Calculated properties

Task: estimate the r²SCAN result for a Zn atom (with a share of the trapped electrons; neighbours O at 1.96, 2.06 and 2.12 Å; nearest metal Ga at 2.55 Å; 1.65 Å from the defect) at an O vacancy (charge 0; the missing O was bonded to 2 In, 1 Ga and 1 Zn; nearest metals Ga at 1.4 Å, Zn at 1.6 Å, In at 2.5 Å, In at 2.9 Å and Ga at 3.1 Å) in reduced-density amorphous InGaZnO4 (ρ = 5.53 g cm⁻³) (remark: such values missed their lab check; a learned potential made the glass).
Answer: quadrupole coupling C_Q of ⁶⁷Zn 18.3 MHz and field-gradient asymmetry η 0.70